Simulation summary

isotropic Eliashberg theory in PBEsol predicts that orthorhombic CoSi$_{2}$P$_{3}$ [Imm2, orthorhombic] has a superconducting T$_{c}$ within the isotropic approximation to Eliashberg theory of 1.1 K.